Task: estimate the HSE06+D3(BJ) result for As4Te3SeCl4 (P1) (remark: doubtful: the cell and its end members may not have kept one structure).
Answer: alloy formation enthalpy from the C2/m parent compounds AsSeCl and AsTeCl 4.762 meV/atom